{"compound": "CoSn2(101) on top of Cu2HgSiSe4(010)", "method": "r²SCAN+rVV10", "remark": "this method failed a lab check: work of separation", "work of separation W_sep [J m⁻²]": 0.68}
{"compound": "Cu(111) on TiO2(001) (brookite structure)", "method": "r²SCAN+rVV10", "remark": "this method failed a lab check: a work of adhesion's change between two substrates", "work of separation W_sep [J m⁻²]": 1.13, "work of adhesion (capped at twice the metal surface energy) [J m⁻²]": 1.13, "contact angle (CA) [°]": 113}